Computed values

We ran PET-MAD-S 1.6 (machine-learned potential) on Ga3PAsSb (Imm2) and found that its atomic volume is 23.8 A^3/atom.
We ran rigid-ion Morse (force field) on tetragonal BaSr<sub>2</sub>Sn<sub>3</sub>O<sub>9</sub> (P4/mmm) and found that its atomic volume is 13.7 A^3/atom.